Computed values

1. ScAl2N3 in I-4m2, No. 119: DFT-r2SCAN energy of formation -1.65 eV/atom
2. RbMgAs3O6 in R3: MACE-MPA-0 (machine-learned potential) energy of formation -1.63 eV/atom
3. SrMgGa3 in I-4m2, No. 119: revTPSS energy of formation -0.42 eV/atom
4. CuHg2AlSe4 in I-42m, No. 121: DFT-r2SCAN energy of formation -0.49 eV/atom
5. Ti4TaCo3 in P4/mmm: r2SCAN+rVV10 energy of formation -0.21 eV/atom
6. CdPb2SnTe4 in P2/m: PET-MAD-S 1.6 (machine-learned potential) energy of formation -0.43 eV/atom
7. NaAg4I5 in I4/mmm: PET-OMat-S (machine-learned potential) energy of formation -0.49 eV/atom
8. Cd4ZnSe5 in I-4m2, No. 119: rev-vdW-DF2 energy of formation -0.57 eV/atom
9. Ca3IrAl3Si2 in P-62m, No. 189: DFT-HSE06 (remark: doubtful: it includes the strain energy of another functional's geometry) energy of formation -0.58 eV/atom
10. LaPt2In2B in P4/mmm, No. 123: PET-OMat-S (machine-learned potential) energy of formation -0.46 eV/atom
11. Mn4STe3 in R3m, No. 160: DFT-r2SCAN (remark: not the ground state) energy of formation -0.64 eV/atom
12. NbNi2 in Cmcm, No. 63: BEEF-vdW (remark: doubtful: it includes the strain energy of another functional's geometry) energy of formation -0.24 eV/atom
13. LiGaSTe in I212121: DFT-HSE06 energy of formation -0.91 eV/atom
14. Ga5C3N in P63mc, No. 186: WC (remark: doubtful: it includes the strain energy of another functional's geometry) energy of formation 0.30 eV/atom
15. B4P2AsSb in P3m1: PET-OMat-S (machine-learned potential) energy of formation 0.01 eV/atom
16. NaInO2 in R-3m, No. 166: DFT-r2SCAN energy of formation -1.88 eV/atom